| Crystal | Space group | Theory | Remark | Enthalpy of mixing ΔH_mix from the P6/mmm end members VB₂ and NbB₂ [meV/atom] |
|---|---|---|---|---|
| Nb₂VB₆ | R3̄m | LDA | doubtful: it includes the strain energy of another functional's geometry | 34.77 |
| NbV₂B₆ | R3̄m | rSCAN | doubtful: it includes the strain energy of another functional's geometry | 36.19 |